Relaxed structures from a DFT study of interstitial F at the As core of the perfect 60° dislocation in GaAs (F-43m)

They can include metastable forms and reference structures, such as a clean host or a free molecule. Learned potentials proposed many of the starting structures, and made any amorphous part.

The defect in the dipole's cell (As288FGa288, charge +1), relaxed in r2SCAN:
577
Lattice="18.9511 -19.7375 -0.8986 22.6495 19.7375 0.508 0 0 16.0337" pbc="T T T"
As 24.822 -0.43 -0.222
As 23.017 -3.705 0.018
Ga 18.344 -2.878 0.005
Ga 25.323 -2.866 0.02
Ga 23.182 -6.167 0.146
As 16.106 -3.752 0.09
As 20.646 -16.858 0.208
Ga 23.022 -16.017 0.207
As 23.188 -13.552 0.237
As 25.606 -10.265 0.237
Ga 20.929 -9.45 0.225
As 20.876 -6.989 0.167
As 27.959 -6.913 0.213
Ga 16.276 -6.199 0.228
As 30.338 -3.431 0.192
Ga 16.126 -16.043 0.266
As 16.281 -13.591 0.326
Ga 25.548 -12.752 0.26
Ga 18.581 -12.741 0.265
As 18.627 -10.285 0.269
Ga 27.951 -9.429 0.28
Ga 30.301 -5.986 0.277
Ga 14.081 -9.514 0.386
As 14.035 -7.098 0.399
As 11.788 -10.294 0.512
Ga 11.661 -3.169 0.487
Ga 32.878 -2.736 0.495
Ga 9.477 -6.342 0.611
As 7.169 -7.042 0.718
As 9.425 -3.941 0.715
As 40.432 -0.439 0.662
As 33.505 -0.317 0.736
Ga 35.916 0.444 0.692
As 36.463 2.866 0.836
Ga 5.18 -2.851 0.869
As 5.794 -0.435 1.044
Ga 1.201 0.443 1.047
Ga 32.139 3.967 1.007
Ga 34.445 7.038 0.96
F 11.515 -1.418 1.076
Ga 8.247 0.402 1.11
As 8.842 2.806 1.145
As 29.903 3.11 1.143
As 32.132 6.355 1.059
Ga 27.565 7.077 1.24
Ga 29.819 10.283 1.161
Ga 11.362 3.523 1.331
As 11.316 6.046 1.273
Ga 13.662 6.943 1.341
As 13.661 9.459 1.283
As 27.526 9.499 1.255
Ga 25.336 13.59 1.337
Ga 25.447 3.745 1.415
As 18.407 6.155 1.415
As 25.316 6.19 1.355
Ga 20.714 6.985 1.408
As 20.672 9.446 1.379
Ga 16.007 10.28 1.355
Ga 22.977 10.282 1.351
As 23.032 12.739 1.379
As 16.066 12.766 1.357
Ga 18.427 13.56 1.398
As 25.511 16.046 1.414
As 14.375 -0.535 1.527
As 16.253 2.841 1.483
As 23.212 2.863 1.51
Ga 18.56 3.69 1.503
As 18.623 16.023 1.458
Ga 20.998 16.863 1.464
Ga 16.626 0.383 1.648
Ga 23.62 0.425 1.739
As 21.363 -0.437 1.759
As 28.271 -0.356 1.778
As 19.522 -3.713 2.032
Ga 21.797 -2.877 1.992
As 26.605 -3.652 2.069
Ga 14.914 -2.933 2.061
Ga 28.95 -2.767 2.125
Ga 30.268 0.903 2.065
Ga 19.537 -16.02 2.219
Ga 22.038 -12.729 2.242
As 22.094 -10.264 2.231
Ga 24.422 -9.446 2.231
As 17.426 -7.012 2.233
As 24.39 -6.971 2.167
Ga 19.703 -6.168 2.164
Ga 26.716 -6.131 2.193
As 17.205 -16.889 2.256
As 19.711 -13.562 2.262
Ga 15.187 -12.745 2.345
As 29.117 -10.302 2.306
Ga 17.487 -9.461 2.278
As 31.477 -6.88 2.313
As 15.209 -10.314 2.378
Ga 12.9 -6.352 2.437
As 12.791 -3.96 2.448
Ga 10.633 -9.52 2.533
Ga 33.856 -6.118 2.457
As 34.016 -3.634 2.506
As 10.61 -7.118 2.589
Ga 36.453 -2.861 2.568
Ga 6.079 -6.206 2.749
As 36.973 -0.432 2.685
Ga 39.356 0.417 2.674
Ga 8.463 -3.08 2.796
Ga 32.571 0.73 2.783
As 6.164 -3.771 2.85
Ga 35.463 3.787 2.86
As 35.541 6.209 2.942
As 2.304 -0.414 3.029
Ga 4.694 0.434 3.049
As 33.173 3.084 2.979
As 9.11 -0.727 3.094
As 5.212 2.869 3.102
Ga 30.996 7.111 3.086
As 30.963 9.513 3.143
Ga 7.649 3.642 3.152
Ga 28.761 3.903 3.166
As 7.759 6.129 3.17
As 28.718 6.31 3.227
As 12.671 2.716 3.343
Ga 10.134 6.914 3.257
As 24.116 9.457 3.347
Ga 12.489 10.329 3.268
Ga 26.397 10.306 3.276
As 26.431 12.744 3.323
As 26.597 2.915 3.425
Ga 14.991 3.648 3.444
As 14.882 6.132 3.367
As 21.884 6.161 3.416
Ga 17.211 6.973 3.406
Ga 24.163 7.008 3.362
As 17.182 9.449 3.367
Ga 19.512 10.267 3.383
As 19.575 12.732 3.398
Ga 21.905 13.565 3.392
Ga 24.439 16.892 3.433
Ga 13.152 0.238 3.459
As 19.764 2.861 3.531
Ga 22.04 3.706 3.498
As 22.104 16.023 3.456
As 17.87 -0.443 3.709
Ga 20.139 0.413 3.711
Ga 27.042 0.5 3.729
As 24.821 -0.43 3.786
As 23.016 -3.703 4.026
Ga 18.333 -2.875 4.01
Ga 25.322 -2.866 4.028
As 16.096 -3.744 4.09
As 20.649 -16.858 4.212
Ga 23.025 -16.022 4.209
As 23.19 -13.555 4.244
As 25.607 -10.266 4.245
Ga 20.929 -9.448 4.232
As 20.877 -6.988 4.175
As 27.958 -6.913 4.222
Ga 16.27 -6.19 4.233
Ga 23.182 -6.166 4.154
As 30.337 -3.431 4.201
Ga 16.125 -16.045 4.272
As 16.282 -13.594 4.332
Ga 25.55 -12.755 4.268
Ga 18.58 -12.74 4.272
As 18.627 -10.284 4.276
Ga 27.951 -9.429 4.29
Ga 30.301 -5.986 4.286
Ga 14.082 -9.518 4.404
As 14.036 -7.104 4.423
Ga 11.663 -3.047 4.418
As 11.172 -0.668 4.426
As 11.784 -10.288 4.515
Ga 32.876 -2.737 4.503
Ga 9.476 -6.371 4.628
As 7.164 -7.051 4.729
As 40.441 -0.439 4.663
As 33.501 -0.317 4.743
Ga 35.911 0.445 4.698
As 9.477 -3.986 4.75
As 36.462 2.866 4.843
Ga 5.172 -2.855 4.88
Ga 1.217 0.442 5.039
Ga 32.139 3.968 5.015
Ga 34.444 7.042 4.966
As 5.736 -0.441 5.068
Ga 8.162 0.343 5.066
As 32.132 6.356 5.067
As 8.829 2.756 5.154
As 29.904 3.109 5.152
Ga 27.563 7.074 5.248
Ga 29.815 10.278 5.17
Ga 11.358 3.467 5.299
As 11.316 6.014 5.275
Ga 13.654 6.933 5.346
As 13.659 9.452 5.292
As 27.523 9.494 5.264
Ga 25.334 13.589 5.344
Ga 25.445 3.743 5.423
As 18.407 6.157 5.423
As 25.314 6.188 5.363
Ga 20.714 6.985 5.416
As 20.672 9.446 5.387
Ga 16.005 10.276 5.362
Ga 22.977 10.281 5.359
As 23.031 12.738 5.386
As 16.066 12.763 5.365
Ga 18.427 13.559 5.405
As 25.506 16.042 5.422
As 16.254 2.84 5.487
As 23.209 2.863 5.518
Ga 18.557 3.692 5.51
As 18.624 16.022 5.464
Ga 21 16.863 5.468
As 14.448 -0.536 5.587
Ga 16.679 0.391 5.685
Ga 23.611 0.423 5.743
As 21.351 -0.437 5.759
As 28.273 -0.356 5.785
As 19.52 -3.714 6.034
Ga 21.794 -2.876 5.998
As 26.604 -3.652 6.077
Ga 14.937 -2.928 6.085
Ga 28.95 -2.767 6.134
Ga 30.269 0.903 6.076
Ga 19.535 -16.02 6.222
Ga 22.036 -12.727 6.246
As 22.093 -10.263 6.238
Ga 24.421 -9.444 6.237
As 17.425 -7.01 6.237
As 24.389 -6.97 6.174
Ga 19.702 -6.169 6.171
Ga 26.716 -6.13 6.201
As 17.203 -16.889 6.262
As 19.71 -13.562 6.268
As 29.118 -10.313 6.312
Ga 17.487 -9.46 6.285
As 31.476 -6.883 6.321
Ga 15.189 -12.755 6.354
As 15.215 -10.327 6.385
Ga 12.876 -6.287 6.421
As 12.762 -3.873 6.404
Ga 10.641 -9.526 6.546
Ga 33.855 -6.12 6.464
As 34.014 -3.636 6.513
As 10.614 -7.125 6.606
Ga 36.45 -2.862 6.573
As 36.97 -0.433 6.687
Ga 39.351 0.417 6.67
Ga 6.075 -6.211 6.757
Ga 8.462 -3.092 6.797
Ga 32.572 0.729 6.793
As 6.161 -3.777 6.857
Ga 35.464 3.787 6.868
As 35.541 6.209 6.948
As 2.278 -0.414 7.044
As 33.173 3.084 6.987
As 9.064 -0.726 7.116
Ga 4.656 0.44 7.061
As 5.203 2.868 7.111
Ga 7.647 3.628 7.147
Ga 30.997 7.112 7.094
Ga 28.762 3.903 7.173
As 7.758 6.118 7.176
As 28.719 6.31 7.234
As 30.966 9.514 7.151
As 12.668 2.71 7.342
Ga 10.137 6.897 7.256
Ga 12.488 10.325 7.274
Ga 26.395 10.304 7.284
As 26.427 12.741 7.332
As 26.597 2.915 7.433
Ga 14.991 3.643 7.449
As 14.879 6.127 7.373
As 21.883 6.162 7.425
Ga 17.209 6.97 7.414
Ga 24.163 7.007 7.371
As 17.181 9.446 7.375
As 24.114 9.456 7.356
Ga 19.511 10.265 7.391
As 19.573 12.73 7.406
Ga 21.902 13.563 7.399
Ga 24.431 16.89 7.439
Ga 13.146 0.245 7.473
As 19.765 2.861 7.539
Ga 22.04 3.706 7.507
As 22.098 16.021 7.463
As 17.899 -0.444 7.734
Ga 20.16 0.415 7.73
Ga 27.041 0.499 7.735
As 24.819 -0.43 7.79
As 23.015 -3.704 8.032
Ga 18.343 -2.879 8.018
Ga 25.321 -2.865 8.036
As 16.106 -3.751 8.106
As 20.64 -16.857 8.218
Ga 23.014 -16.012 8.211
As 23.186 -13.548 8.249
Ga 20.929 -9.45 8.241
As 20.876 -6.989 8.183
As 27.959 -6.915 8.229
Ga 16.274 -6.196 8.243
Ga 23.181 -6.166 8.162
As 30.338 -3.431 8.209
Ga 16.128 -16.048 8.283
As 16.283 -13.596 8.344
Ga 25.547 -12.751 8.267
Ga 18.581 -12.742 8.281
As 18.626 -10.284 8.284
As 25.606 -10.264 8.25
Ga 27.952 -9.432 8.294
Ga 30.301 -5.987 8.294
Ga 14.08 -9.515 8.395
As 14.032 -7.098 8.39
Ga 11.653 -3.049 8.419
As 11.149 -0.672 8.433
As 11.787 -10.294 8.526
Ga 32.879 -2.737 8.511
Ga 9.473 -6.378 8.639
As 7.161 -7.056 8.737
As 40.415 -0.44 8.667
Ga 35.918 0.444 8.707
As 9.471 -3.991 8.759
As 33.506 -0.317 8.752
Ga 5.16 -2.86 8.881
As 36.463 2.866 8.852
Ga 1.174 0.448 9.037
Ga 32.139 3.966 9.023
Ga 34.445 7.037 8.976
As 5.697 -0.44 9.079
Ga 8.12 0.345 9.077
As 32.132 6.354 9.075
As 8.815 2.751 9.163
As 29.903 3.108 9.16
Ga 29.815 10.273 9.177
Ga 11.348 3.454 9.297
As 11.315 6.004 9.284
Ga 27.563 7.072 9.256
As 13.657 9.449 9.299
As 27.523 9.493 9.272
Ga 25.446 3.743 9.431
As 18.406 6.154 9.431
As 25.315 6.188 9.371
Ga 13.652 6.929 9.352
Ga 20.713 6.984 9.424
As 20.669 9.444 9.395
Ga 16.003 10.274 9.369
Ga 22.974 10.279 9.367
As 23.027 12.736 9.394
As 16.063 12.761 9.373
Ga 18.423 13.557 9.412
Ga 25.33 13.585 9.352
As 25.497 16.038 9.428
As 16.251 2.836 9.495
As 23.211 2.862 9.526
Ga 18.557 3.689 9.519
As 18.617 16.02 9.471
Ga 20.989 16.86 9.473
As 14.436 -0.539 9.612
Ga 16.678 0.386 9.691
As 21.367 -0.437 9.771
As 28.271 -0.356 9.793
Ga 23.623 0.424 9.753
As 19.523 -3.714 10.046
Ga 21.799 -2.878 10.008
As 26.604 -3.652 10.084
Ga 14.951 -2.932 10.099
Ga 28.949 -2.767 10.141
Ga 30.27 0.901 10.081
Ga 19.537 -16.023 10.234
As 22.094 -10.264 10.247
Ga 24.422 -9.446 10.245
As 17.426 -7.013 10.248
As 24.389 -6.971 10.182
Ga 19.703 -6.17 10.18
Ga 26.716 -6.132 10.208
As 17.205 -16.891 10.274
As 19.711 -13.564 10.278
Ga 22.038 -12.729 10.257
As 29.118 -10.312 10.319
Ga 17.487 -9.462 10.294
As 31.477 -6.883 10.329
Ga 15.187 -12.745 10.361
As 15.208 -10.312 10.39
Ga 12.891 -6.342 10.407
As 12.795 -3.937 10.358
Ga 33.855 -6.12 10.473
As 34.016 -3.636 10.523
Ga 10.638 -9.533 10.555
As 10.613 -7.133 10.615
Ga 36.452 -2.862 10.584
As 36.973 -0.433 10.701
Ga 39.356 0.415 10.691
Ga 6.069 -6.222 10.764
Ga 8.441 -3.12 10.8
Ga 32.573 0.729 10.8
As 6.141 -3.787 10.862
Ga 35.465 3.786 10.877
As 2.225 -0.412 11.038
Ga 4.572 0.46 11.033
As 33.173 3.084 10.996
As 35.542 6.208 10.959
As 5.187 2.875 11.111
Ga 7.63 3.646 11.144
Ga 30.997 7.107 11.103
As 8.932 -0.721 11.165
Ga 28.761 3.901 11.182
As 7.751 6.13 11.178
As 28.718 6.307 11.243
As 30.964 9.508 11.159
Ga 10.132 6.899 11.259
Ga 12.487 10.325 11.281
Ga 26.393 10.3 11.292
As 26.421 12.737 11.34
As 12.667 2.743 11.375
As 26.597 2.913 11.441
As 14.881 6.135 11.382
As 21.884 6.162 11.433
Ga 17.213 6.974 11.422
Ga 24.163 7.006 11.379
As 17.18 9.448 11.383
As 24.112 9.454 11.364
Ga 19.51 10.265 11.399
As 19.569 12.73 11.414
Ga 21.897 13.561 11.407
Ga 24.413 16.887 11.44
As 19.768 2.862 11.547
Ga 15.009 3.658 11.463
Ga 22.042 3.707 11.515
As 22.085 16.019 11.469
Ga 13.297 0.345 11.557
As 17.911 -0.442 11.737
Ga 20.17 0.417 11.735
Ga 27.044 0.499 11.746
As 24.823 -0.431 11.802
As 23.017 -3.705 12.043
Ga 18.348 -2.876 12.03
Ga 25.323 -2.867 12.045
As 16.11 -3.752 12.117
As 11.217 -0.84 12.111
As 20.644 -16.858 12.232
Ga 23.018 -16.018 12.227
Ga 20.929 -9.45 12.25
As 20.877 -6.99 12.192
As 27.958 -6.914 12.237
Ga 23.182 -6.168 12.171
As 30.338 -3.431 12.217
Ga 16.127 -16.045 12.291
As 16.281 -13.592 12.35
As 23.188 -13.553 12.261
Ga 25.547 -12.752 12.28
Ga 18.581 -12.742 12.29
As 18.627 -10.286 12.293
As 25.606 -10.265 12.26
Ga 27.952 -9.431 12.302
Ga 16.274 -6.2 12.253
Ga 30.301 -5.986 12.302
Ga 14.079 -9.508 12.41
As 14.028 -7.087 12.411
Ga 11.675 -3.237 12.391
As 11.787 -10.292 12.537
Ga 32.878 -2.737 12.52
As 7.157 -7.064 12.744
Ga 9.47 -6.394 12.653
As 40.43 -0.44 12.689
Ga 35.916 0.444 12.717
As 9.443 -4.003 12.771
As 33.504 -0.317 12.761
Ga 5.135 -2.866 12.881
As 36.463 2.866 12.861
As 5.586 -0.424 13.038
Ga 32.14 3.967 13.033
Ga 34.446 7.038 12.986
Ga 1.198 0.445 13.072
Ga 7.925 0.408 13.069
As 32.133 6.356 13.085
As 8.784 2.765 13.156
As 29.904 3.11 13.169
Ga 29.813 10.266 13.186
Ga 11.332 3.475 13.33
As 11.308 6.016 13.292
Ga 27.562 7.07 13.265
As 13.657 9.451 13.308
As 27.52 9.489 13.281
Ga 25.446 3.742 13.44
As 18.41 6.161 13.44
As 25.313 6.186 13.38
Ga 13.653 6.932 13.363
Ga 20.717 6.987 13.433
As 20.67 9.446 13.403
Ga 16.004 10.275 13.379
Ga 22.974 10.28 13.376
As 23.023 12.736 13.402
As 16.064 12.762 13.382
Ga 18.425 13.557 13.423
Ga 25.324 13.584 13.359
As 25.478 16.038 13.431
As 16.262 2.85 13.51
As 23.21 2.861 13.534
Ga 18.567 3.699 13.528
As 18.621 16.021 13.483
Ga 20.995 16.861 13.489
As 14.482 -0.499 13.65
Ga 16.723 0.408 13.7
As 21.364 -0.437 13.784
As 28.273 -0.356 13.803
Ga 23.621 0.423 13.764
Ga 21.799 -2.878 14.017
As 19.524 -3.715 14.056
As 26.605 -3.652 14.093
Ga 14.954 -2.924 14.098
Ga 30.27 0.904 14.093
Ga 19.537 -16.021 14.246
As 24.39 -6.971 14.192
Ga 19.703 -6.171 14.188
Ga 26.716 -6.131 14.217
Ga 28.95 -2.767 14.15
As 17.204 -16.888 14.283
As 19.711 -13.563 14.287
Ga 22.038 -12.729 14.267
As 22.094 -10.264 14.257
As 29.117 -10.305 14.328
Ga 17.488 -9.463 14.302
Ga 24.422 -9.446 14.255
As 17.426 -7.015 14.257
As 31.477 -6.88 14.337
Ga 15.187 -12.746 14.369
As 15.21 -10.314 14.399
Ga 12.908 -6.311 14.445
As 12.792 -3.895 14.442
Ga 33.856 -6.118 14.482
As 34.016 -3.635 14.531
Ga 10.642 -9.524 14.566
As 10.629 -7.121 14.627
Ga 36.453 -2.862 14.594
As 11.143 -0.924 14.57
As 36.973 -0.432 14.71
Ga 39.355 0.417 14.701
Ga 6.062 -6.228 14.769
Ga 8.394 -3.073 14.783
Ga 32.573 0.729 14.809
As 6.116 -3.795 14.859
Ga 35.465 3.786 14.886
As 8.817 -0.66 15.023
As 33.174 3.084 15.005
As 35.542 6.208 14.968
As 2.275 -0.414 15.073
Ga 4.651 0.448 15.108
As 5.2 2.875 15.131
Ga 30.998 7.113 15.113
Ga 7.637 3.646 15.161
Ga 28.762 3.904 15.191
As 7.754 6.131 15.193
As 30.968 9.515 15.169
As 28.719 6.311 15.252
Ga 10.131 6.91 15.272
Ga 12.489 10.328 15.291
Ga 26.391 10.298 15.301
As 26.416 12.733 15.347
As 12.653 2.779 15.399
As 14.883 6.138 15.391
As 21.883 6.161 15.442
Ga 17.214 6.977 15.432
Ga 24.162 7.005 15.388
As 17.183 9.451 15.393
As 24.111 9.453 15.372
Ga 19.513 10.267 15.409
As 19.573 12.732 15.424
Ga 21.903 13.564 15.419
Ga 13.084 0.345 15.484
As 26.598 2.915 15.45
Ga 15.01 3.659 15.481
Ga 22.043 3.706 15.524
As 22.097 16.021 15.483
Ga 24.43 16.89 15.463
As 19.768 2.862 15.557
Ga 20.165 0.416 15.749
As 17.903 -0.442 15.756
Ga 27.042 0.5 15.755
